First-principles data

Formula & Symmetry & Theory & Optical reflectivity R at 450 nm [%] & Optical reflectivity R at 550 nm [%] & Optical reflectivity R at 633 nm [%] & Optical reflectivity R at 650 nm [%] \\
\hline
SnIn3Pt2Sr2 & Cm, monoclinic & r²SCAN & 53 & 49 & 49 & 50 \\